Computed values

1. hexagonal Ge1 Mg3 in P6₃/m: PET-OMat-S (machine-learned potential) E_form -0.07 eV atom⁻¹
2. hexagonal Ba1 S3 Sn1 in P6₃/mmc: PET-OMat-S (machine-learned potential) E_form -1.03 eV atom⁻¹
3. cubic ordered Sn₀.₅Si₀.₅O₂ in F4̄3m: AM05 modulus of rigidity (Hill average) 16.69 GPa, modulus of elasticity (Hill average) 47.45 GPa, c11 111.8 GPa, c12 94.90 GPa, c44 26.30 GPa
4. orthorhombic In2 Se4 Zn1 in Aem2: DFT-PBE (remark: doubtful: it includes the strain energy of another functional's geometry) energy relative to the ordered I4̄ structure 9.461 meV atom⁻¹
5. spinel NiIn₂S₄, under uniaxial strain of -2.25% in the [111] direction: DFT-PBE near-Fermi-level density of states (DOS, window half-width ≈ 0.4 eV) 0.627 states/eV per atom, spin polarization near the Fermi level -31.73 %, highest spin magnetic moment among all atomic sites 0.857 μB
6. tetragonal Mg1 Pb3 S5 Sn1 in I4mm: DFT (LDA) average volume per atom 23.1 Å³/atom
7. tetragonal Cl2 Mg1 in P4₂/mnm: DFT (LDA) average electron effective mass 0.35 m_0
8. ZrW2HfSi4 in Pmm2, at 4 GPa: DFT-r2SCAN near-Fermi-level density of states (DOS, window half-width ≈ 0.2 eV) 0.355 states/eV per atom
9. Hf5ZrN6 in P-6m2: PW91 near-Fermi-level density of states (DOS, window half-width ≈ 0.4 eV) 0.250 states/eV per atom
10. Zr8Al2C3N3 in P-3m1: DFT (LDA) calculated E_gap 0.00 eV
11. MgCd3S4 in Amm2: DFT-r2SCAN average volume per atom 24.7 Å³/atom
12. Eu6Al22Sn in Fm-3m: PBE+U E_form -0.16 eV atom⁻¹